First-principles data

tetragonal MnBeSe2 [I-42d, No. 122] by DFT (PBEsol) (remark: not the ground state) -> largest atomic spin magnetic moment 4.165 Bohr magnetons
trigonal Cd5BeSe4Te2 [P3m1, No. 156] by DFT (PBEsol) -> formation energy from the elements -0.4 eV per atom
trigonal Cs2LiCrH6 [P-3m1, No. 164], ferromagnetic (10-10) sheets with alternating magnetization by revTPSS -> largest atomic spin magnetic moment 2.928 Bohr magnetons
trigonal Hf3ZrSb2As2 [P-3m1, No. 164], (10-10)-plane biaxial strain: -1.5% by r2SCAN-L -> calculated VBM–CBM gap 0.0 eV
rhombohedral NaHgF3 [R3c, No. 161] by DFT (PBEsol) (remark: without LO-TO splitting) -> highest phonon wavenumber at q = 0 (without LO–TO splitting) 406 cm^-1
monoclinic YLuH2O2S2 [Pm, No. 6], (001)-plane biaxial strain: +2.4% by DFT (PBEsol) -> hole effective mass mh* harmonically averaged over directions 1.066 m_0, median energy of optical excitations 6.387 eV, energy difference ΔE with respect to the unstrained lattice 6.880 meV/atom, mean in-plane stress (negative in compression) 3.266 GPa
orthorhombic Al3BAs3Sb [Amm2, No. 38] by DFT (LDA) -> calculated Eg^dir 0.740 eV
tetragonal Zr4TiC4 [I4/m, No. 87] by PET-OMat-S (machine-learned potential) -> lowest optical-branch frequency at the BZ center (negative for an imaginary mode) 204.5 cm^-1
cubic UAuCu4 [F-43m, No. 216], +1.6% uniaxial deformation along [001] by DFT (PBEsol) (remark: not the ground state) -> DOS near EF (about ±0.2 eV) 1.806 states/eV per atom, spin polarisation of the electronic states near the Fermi level 80.37 %, energy difference ΔE with respect to the unstrained lattice 1.259 meV/atom, applied uniaxial stress (σ > 0 for tension) 1.923 GPa
orthorhombic AgGaSe2 [Ama2, No. 40] by MS1 (remark: doubtful: it includes the strain energy of another functional's geometry) -> relative energy E_rel (reference: I-42d ordering) 71.92 meV/atom
orthorhombic In2BiSe [Cmmm, No. 65] by DFT (PBEsol) -> V/N 27 Å³/atom
monoclinic LiCdAlTe3 [Cm, No. 8] by DFT (PBEsol) -> electron effective mass 0.18 m_0
MnAl6Sn2 [P-62m] by DFT (r2SCAN) -> c13 46.37 GPa, c33 92.09 GPa, c44 35.06 GPa, largest atomic spin magnetic moment 1.149 Bohr magnetons, polycrystalline Poisson's ratio ν (Hill average) 0.308, aggregate compressional wave velocity VP 4.984 km/s
cubic Ta7Co [Im-3m, No. 229] by DFT (r2SCAN) -> V/N 17 Å³/atom
cubic TiCo [Pm-3m, No. 221], -3.6% uniaxial deformation along [111] by hybrid DFT (HSE06) (remark: doubtful) -> magnetic moment per atom 0.5 Bohr magnetons per atom
monoclinic Zr2S2SeTe [Pm, No. 6] by RPA@r2SCAN -> formation energy from the elements -1.4 eV per atom